crystal; symmetry; system; expt.; theory; result
Mo5WTa; I4mm, No. 107; -; -; r2SCAN; "unit cell dimension a 3.169 Å; unit cell dimension c 22.25 Å"
TiHf2N2; C2/m, No. 12; O_N (next to 5 Hf and 1 Ti), 1 in 12; -; r2SCAN; "unit cell dimension a 10.05 Å; lattice constant b 4.619 Å; unit cell dimension c 6.146 Å; mean dopant-site bond length (CN = 6) 2.279 Å; ΔV_atom/V_atom -0.126 %"
zinc-blende ZnSe; F-43m, No. 216; Ni_Zn, 25% Ni; -; r2SCAN; "unit cell dimension a 5.611 Å; mean dopant-site bond length (CN = 4) 2.379 Å; ΔV_atom/V_atom -2.834 %"
antiperovskite SnSr3O; Pm-3m, No. 221; -; a = 5.12 Å (perovskite type, X-ray diffraction); r2SCAN; unit cell dimension a 5.146 Å